Calculated properties

gas-phase reaction CH3CH2OH + Si(O)(OSiH3)2 → Si(OH)(OSiH3)2(OCH2CH3), second reactant: a molecular model of a silanone, which is an Si=O; surface modeled: silica
functional: ωB97X-D3(BJ)
Hirshfeld charge on the Si at the reaction site in the product: 0.59 e

gas-phase electron–RuO(OH)<sub>2</sub> collision process yielding the Ru(OH)<sub>2</sub>⁺ fragment ion, a neutral O atom and 2 free electrons
functional: PBE0-D3(BJ)//ωB97X-D3(BJ)
remark: not checked against measurements; a ground state's spin is unsure
thermochemical threshold energy at 0 K: 13.19 eV

F_i in a-InGaZnO<sub>4</sub>, at a site where it rests at charge -1 as a fluoride ion, with F bonded to In at 2.12 Å, Zn at 2.23 Å, In at 2.28 Å, Fermi level at the conduction band minimum, against ½F2
functional: HISS
remark: a learned potential made the glass; not checked against measurements; one site in one model; includes a lasting rearrangement of the glass
formation energy (charge -1): -4.01 eV

SiCl<sub>2</sub>OCH<sub>3</sub> adsorbate on TaSi<sub>2</sub>(10-12), Si-terminated
functional: rev-vdW-DF2
longest Si-Cl bond length within the adsorbate: 2.10 Å

amorphous phase of In-Ga-Zn-O with 2:1:1 cation stoichiometry, O atom (bonded to 2 In and 1 Ga; 2.99 Å from the defect) at an O vacancy holding two H (charge 0; as two H on metals; the missing O was bonded to 2 Ga and 1 Zn; nearest metals Ga at 1.9 Å, Zn at 1.9 Å, Ga at 2.2 Å, Ga at 2.8 Å and In at 3.6 Å)
functional: LAK on r2SCAN geometries
remark: such values missed their lab check; a learned potential made the glass; includes a lasting rearrangement of the glass
quadrupole coupling C_Q of ¹⁷O: 4.54 MHz

chromium tetraboride [Immm], r2SCAN structure, axes a < b < c
functional: r2SCAN + Boltzmann transport with a constant mean free path
remark: not checked against measurements; the lattice has imaginary phonons at 295 K in one or more functionals
transverse orbital magnetoresistance Δρ/ρ (averaged over three axes, with field times mean free path at 100 T nm): 1.7 %
transverse orbital magnetoresistance Δρ/ρ (averaged over three axes, with field times mean free path at 1000 T nm): 59 %
longitudinal orbital magnetoresistance Δρ/ρ (averaged over three axes, with field times mean free path at 100 T nm): 0.89 %
longitudinal orbital magnetoresistance Δρ/ρ (averaged over three axes, with field times mean free path at 1000 T nm): 18 %

a-SiO<sub>2</sub> (4.1 OH/nm²), inhibitor layer of CF3COOH (bound by CF3COOH + OH* → C2O2F3* + H2O), 1.45 nm² cell, 0.7 molecules per nm²
functional: r2SCAN+rVV10
remark: one patch of a glass that a learned potential made; the slab has a lower form
mean length of the O-Si bonds to the surface: 1.67 Å
mean Bader charge of a molecule's largest adsorbed fragment: -0.86 e
change in the cell's dipole moment from the uninhibited surface (positive if its positive end points outward): -0.33 e Å

CaPt5 [P6/mmm]
functional: PBEsol + Boltzmann transport
remark: the same calculation in r2SCAN missed its lab check
phonon-limited resistivity at 373 K (along a): 25.0 μΩ cm
phonon-limited resistivity at 373 K (along c): 16.0 μΩ cm
phonon-limited resistivity at 373 K (averaged over directions): 21.0 μΩ cm

isolated neutral Cs–Au diatomic system, lowest electronic state found, spin-unrestricted
functional: scalar-relativistic MP2
remark: unlike r2SCAN's
net number of unpaired spins (0.5 Å apart): 0.00

first transition state in the aqueous cleavage of the Al-N bond of Al(OH)2(H2O)-NHAl(OH)2(H2O) (a cluster model of AlN) by acetic acid, 3 further explicit waters, etchant at 1 mol/L, a path on which the metal first binds the new group; at this point: Al-O forms
functional: B3LYP-D4/C-PCM
Al-N distance (bond to the leaving group): 1.910 Å
magnitude of the imaginary frequency: 77 cm-1
Al-O distance (forming bond): 2.695 Å
angle between the forming bond and the bond to the leaving group: 74 degrees

clean tungsten (110) surface, reaction CH3SO3* → CH3* + SO2* + O* at a full inhibitor layer of methanesulfonic acid (bound by MeSO3H → CH3SO3* + ½ H2; 6.1 per nm²), 1.48 nm² cell
functional: RPBE//r2SCAN+rVV10
remark: r2SCAN+rVV10 missed its lab check on layers' densities and losses; other bonds change too
activation barrier: 1.64 eV
largest barrier from a minimum on the path itself: 3.00 eV

Mo(110) slab with a p(2×1) array of O adatoms in threefold-coordinated hollows (½ monolayer), reacted AlEt3 (split into C4H10Al (on O) and C2H5 (on Mo)), coverage 0.89 per nm²
functional: r2SCAN on r2SCAN+rVV10 geometries
remark: other products may be lower
work function with the adsorbate: 4.51 eV

polar o-phase (Pca21) ZrO<sub>2</sub> (011) film with 8 layers of metal ions and vacuum on both sides, polar axis c, with 3 H2O taken up on each face and 1 × (H⁺ taken off on the positive face and H⁺ added on the negative face) per 38 Å² cell
functional: r2SCAN on r2SCAN+rVV10 geometries
remark: not checked against measurements; rough, as the bare film leaves this phase
energy change from the bare film (per cell, taking up H2O, negative if favorable): -6.875 eV

monoclinic P21/c phase of ZrO<sub>2</sub> with 3.12% uncompensated vacancies on the O sublattice, clamped to the polar phase's (001) plane at +2% biaxial strain, in its own lowest orientation, Zr32O62 cell
functional: r2SCAN+rVV10
effective coordination number of Zr: 6.5
mean bond length of Zr: 2.139 Å
effective coordination number of O: 3.4
mean bond length of O: 2.141 Å

amorphous Ga<sub>2</sub>O<sub>3</sub>, Ga atom (bonded to 4 O; 3.81 Å from the defect) at an O vacancy holding one H (charge +1; as H on metal; the missing O was bonded to 3 Ga; nearest metals Ga at 1.8 Å, Ga at 1.8 Å, Ga at 2.6 Å, Ga at 3.1 Å and Ga at 3.4 Å)
functional: r²SCAN
remark: not checked against measurements; a learned potential made the glass; without the cell's charged background, about 0.2 eV higher per unit of positive charge; with the core hole its sign may differ
initial-state Ga 1s binding-energy shift (relative to its element's mean in the defect-free film): 0.15 eV
initial-state Ga 1s binding-energy shift (relative to the same atom without the defect): 0.05 eV

the reaction AlHCl* → AlH* + Cl* on Al-terminated Al3Ta(110)
functional: harmonic transition-state theory on RPBE//rev-vdW-DF2
remark: no saddle was found on the path
log10 of the forward rate constant in s⁻¹ (200 °C): 8.0
log10 of the forward rate constant in s⁻¹ (300 °C): 9.0
log10 of the forward rate constant in s⁻¹ (400 °C): 9.7

the reaction MoO2Cl2* + SiI3* → MoO2Cl* + SiClI3* on Si-terminated Mo3Si(110)
functional: harmonic transition-state theory on optB88-vdW//rev-vdW-DF2
remark: the same calculation in rev-vdW-DF2 missed its lab check on barriers; close to its periodic image, so may depend on the cell's size; further bonds break past the saddle
log10 of the forward rate constant in s⁻¹ (200 °C, per site at unit coverages): 4.8
log10 of the forward rate constant in s⁻¹ (300 °C, per site at unit coverages): 6.2
log10 of the forward rate constant in s⁻¹ (400 °C, per site at unit coverages): 7.2
log10 of the backward rate constant in s⁻¹ (300 °C, per site at unit coverages): 6.8

bcc Mo(110) / δ-Ni2Si(010) junction, listed from the bottom up, matched at 9:2 surface cells, strained by up to 2.4%, each crystal's close-packed rows turned from the last one's by 6°
functional: r2SCAN + Landauer transport
remark: this method missed its lab check on sharp joins of pure metals; an idealized interface
specific resistance: 1.84 fΩ m²
mean electron reflection probability (incident from the lower Mo): 70.3 %
mean electron reflection probability (incident from the upper Ni2Si): 52.6 %
Landauer conductance per area: 0.3343 ×10¹⁵ S/m²

the reaction TiCl* → Ti* + Cl* on Si-terminated C54-TiSi2(111) precovered with 8.8 Si per nm², 1.36 nm² cell
functional: rev-vdW-DF2
Ti-Cl distance in the transition state (breaking bond): 3.61 Å
magnitude of the transition state's imaginary frequency (rigid slab): 24 cm-1
net Bader charge on the adsorbate in the transition state: 0.36 e
zero-point correction to the forward barrier: 0.00 eV

O-site N in amorphous In-Zn mixed oxide ([In]:[Zn] = 5:1), at an O site originally bonded to Zn at 1.90 Å, In at 2.09 Å, In at 2.22 Å
functional: HSE06 (relaxed in HSE06)
remark: a learned potential made the glass; not checked against measurements, and a related check on crystals missed; one site in one model
transition level below conduction band (+1/0): -0.15 eV
transition level below conduction band (0/-1): -0.31 eV
transition level above valence band (+1/-1): 2.35 eV
transition level above valence band (+1/0): 2.27 eV
transition level above valence band (0/-1): 2.43 eV

hcp Ru(0001) / 7.1 C atoms per nm² / fcc Rh(111) junction, listed from the bottom up, strained by up to 0.3%, close-packed rows parallel
functional: r2SCAN + Landauer transport
remark: this method missed its lab check on sharp joins of pure metals; an idealized interface; it has moments that may be an artifact; a lower structure may exist
specific resistance: 0.528 fΩ m²
mean electron reflection probability (incident from the lower Ru): 44.4 %
mean electron reflection probability (incident from the upper Rh): 56.2 %
Landauer conductance per area: 0.9524 ×10¹⁵ S/m²

a (001) superlattice of rutile TiO2 and HfO2, 7 and 1 cation planes in turn, stress-free, space group Pmna, the ideal rutile cell's axes a ≤ b
functional: PBEsol on r2SCAN+rVV10 geometries
remark: not checked against measurements
mean Born effective charge of Ti along a: 6.03 e
mean Born effective charge of Ti along b: 6.03 e
mean Born effective charge of Ti along c: 7.26 e
mean Born effective charge of Hf along a: 5.79 e
mean Born effective charge of Hf along b: 5.79 e
mean Born effective charge of Hf along c: 7.59 e

gas-phase reaction RuO2 → RuO + O
functional: a collision-limit estimate on ωB97M-V//PBE0-D3(BJ) with Lindemann falloff
remark: not checked against measurements; spin-orbit coupling is treated only roughly; the products need a change of spin
log10 of an upper bound on the rate constant in s⁻¹ (300 °C, in 100 Pa of N2): -36.8

SiO<sub>2</sub> on Si(110), Si dangling bond (backed by three Si, a centre of the Pb family) near the interface, 0.7 Å into the Si from interface 2, total charge 0, reaction: Si• + H2O → Si-OH + H
functional: LC-ωPBE + transition-state theory with a kT/h prefactor
remark: one path at one site in one model; the bonds that change differ from those named; the released atom ends up bonded, not free; the products have a lower arrangement; not checked against measurements
log10 of the zero-point-corrected reverse rate per second (at 125 °C): 6.6
log10 of the zero-point-corrected reverse rate per second (at 400 °C): 9.4